{"formula": "ordered Al0.375In0.25Ga0.375N", "sg": "P-4", "xc": "MACE-MPA-0 (machine-learned potential)", "polycrystalline shear modulus in the Voigt-Reuss-Hill approximation [GPa]": 92.90, "Young's modulus (Voigt–Reuss–Hill average) [GPa]": 236.0, "elastic constant C11 [GPa]": 241.4, "elastic constant C12 [GPa]": 135.1, "elastic constant C13 [GPa]": 135.6, "elastic constant C33 [GPa]": 245.2}
{"formula": "InBP2", "sg": "R3m", "xc": "PBE", "remark": "doubtful", "electronic DOS in a window of about ±0.4 eV centered on the Fermi energy [states/eV per atom]": 0.085}